Computed values

When Zn<sub>6</sub>TiO<sub>8</sub> (Fm-3m, cubic) (uniaxially strained by +0.75% along [111]) is calculated with PBEsol, the elastic strain energy is 0.321 meV/atom and the uniaxial stress (tension positive) is 1.335 GPa. We ran r2SCAN on NaTlS<sub>2</sub> (R3m, rhombohedral) and found that its mass density is 5.354 g/cm^3, its average distance from each atom to its closest neighbor is 2.775 Å, its lattice parameter a is 3.889 Å, its c lattice constant is 20.70 Å and its avg. NN distance at the Tl site (6 neighbors) is 2.725 Å. When Ba2SrZr3O9 (P3m1) is calculated with OFR2 (remark: doubtful), the electron effective mass m* is 0.50 m₀. We ran LDA on NbRuAs (F-43m, cubic) (remark: doubtful: the gap is so narrow that the bands may be inverted) and found that its directional harmonic mean hole mass ⟨1/m<sub>h</sub>*⟩⁻¹ is 0.603 m₀. We ran SevenNet-0 (machine-learned potential) on Fe<sub>3</sub>Ir (Pm-3n, cubic) and found that its softest optical mode frequency at q = 0 (negative if unstable) is 77.74 cm-1. When ordered GaSb<sub>0.75</sub>P<sub>0.25</sub> (P-43m, cubic) (uniaxially strained by -4.5% along [111]) is calculated with HISS (remark: doubtful), the calculated band-gap energy is 0.67 eV. When ordered Pt<sub>5</sub>Si<sub>0.5</sub>Ge<sub>0.5</sub> (P-1, triclinic) is calculated with N12 (remark: doubtful: it relaxed to a cell whose proportions differ from the given one's by over 8%), the density of states within about 0.4 eV of the Fermi energy is 0.826 states/eV per atom and the energy relative to the composition-weighted average of Pt<sub>5</sub>Ge and Pt<sub>5</sub>Si in their C2/m forms is -0.990 meV/atom. When aluminum antimonate (AlSbO<sub>4</sub>) (P2/c, monoclinic) is calculated with HSE06, the calculated minimum direct energy gap is 4.321 eV.